BeCd3O4 [I-42m] by PBEsol => electron effective mass 0.10 electron masses
Li2AuBi [F-43m] by PBEsol => density of states within about 0.2 eV of the Fermi level 0.123 states/eV per atom
ordered Sn0.5Ge0.5Te [P4/mmm] by PBEsol => formation energy -0.16 eV per atom
TiPtAl2 [Fm-3m], +1% uniaxial strain along [110] by PBE => volume 15.3 Å³ per atom
LiSiNO [Pca21], -1.2% uniaxial strain along [010] by PBE => electron effective mass 0.49 electron masses
Sc6MgCdC2 [Fm-3m], -1.5% (001) biaxial strain by PBEsol => volume 18.4 Å³ per atom
Cs2LiBiBr6 [P4/mmm] by HSE06 => computed band gap 1.38 eV
Bi4Sb2Te9 [C2/m] by PET-OMat-S+D3(BJ) (machine-learned potential) => formation energy -0.19 eV per atom
PbZnS2 [R3m] by PET-MAD-S 1.6 (machine-learned potential) (remark: without LO-TO splitting) => highest zone-center phonon 305 cm⁻¹
AgPbN [P6_3mc] by PBE => computed band gap 0.00 eV
CaMgPt6O8 [Pm-3] by PBEsol => volume 11.8 Å³ per atom
Rb2NaBiF6 [P4/mmm] by PET-MAD-S 1.6 (machine-learned potential) (remark: without LO-TO splitting) => highest zone-center phonon 450 cm⁻¹
Ga2CS [P3m1], +3.6% (10-10) biaxial strain by GW (G0W0 from PBE) => computed smallest direct gap 1.593 eV
cubic SrMoO3 by PBE => volume 12.8 Å³ per atom
ordered AlAs0.5Sb0.5 [P3m1] by GW (G0W0 from PBE) => computed band gap 0.73 eV
CsWN2F [P4/mmm] by PBEsol => formation energy -0.71 eV per atom
marcasite-type OsSb2 by optB88-vdW => hole mass (harmonic mean over directions) 0.501 m_e
Y3Sc4GaN8 [Pmmm] by HSE06 => computed band gap 1.14 eV
W2MoN3 [P3m1] by AM05 => formation energy -0.36 eV per atom
HfNbTi2O8 [Cmmm] by CHGNet 0.3.0 (machine-learned potential) (remark: without LO-TO splitting) => highest zone-center phonon 644 cm⁻¹
MnMoP2 [P-6m2], at 3 GPa by PBEsol => density of states within about 0.4 eV of the Fermi level 0.509 states/eV per atom, largest spin moment on one atom 1.384 μB
TaNb2P3 [Cm] by PET-OMat-S+D3(BJ) (machine-learned potential) => shear modulus (Hill average) 119.2 GPa, Young's modulus (Hill average) 299.5 GPa, Poisson's ratio (Hill average) 0.256, longitudinal speed of sound in a polycrystal 6.667 km/s, transverse speed of sound in a polycrystal 3.820 km/s, elastic Debye temperature 506.0 K
zinc-blende InP [F-43m], +2% (001) biaxial strain by PBE+D4 => electron effective mass 0.04 electron masses; vs experiment: unstrained InP (F-43m): electron mass = 0.077 m_e (conductivity)
NaHTi2O5 [Cm] by PBE (remark: doubtful: it includes the strain energy of another functional's geometry) => formation energy -2.40 eV per atom
CdMgTe2 [P3m1] by LDA => formation energy -0.60 eV per atom
EuO [Fm-3m], uniaxially strained by -0.5% along [111] by PBE+U (remark: doubtful: the result may owe much to the strain of another method's geometry) => density of states within about 0.2 eV of the Fermi level 0.133 states/eV per atom, spin polarisation near the Fermi level 99.75 %
CoNiSi2 [P21], +1% uniaxial strain along [001] by PBE => longest distance from Si to its first shell of neighbours 2.813 Å, mean transverse strain -0.326 %
HfTiO2S2 [Cmmm], at 16 GPa by PBEsol => lattice constant a 6.477 Å, lattice constant b 8.389 Å, lattice constant c 3.055 Å, density 6.452 g/cm³, mean distance to the nearest neighbour 2.087 Å
Si8C3Ge5 [Pm], at 4 GPa by PBEsol => volume 16.4 Å³ per atom
TlSbZr2O6 [Amm2] by MACE-MPA-0 (machine-learned potential) => formation energy -2.52 eV per atom
ScPb2NbO6 [Amm2], -3% biaxial strain in the (100) plane by MACE-MPA-0 (machine-learned potential) => energy relative to the unstrained cell 13.64 meV/atom, mean in-plane stress, positive in tension -5.527 GPa
2H delafossite AuAlO2 by PBEsol => electron effective mass 0.53 electron masses